Calculated properties

TaPt2S3Se3 (space group P3m1), neutral missing Ta atom, pure-element reservoirs, 36-atom supercell
functional: DFT (LDA)
remark: doubtful: it includes the strain energy of another functional's geometry
formation energy: 3.38 eV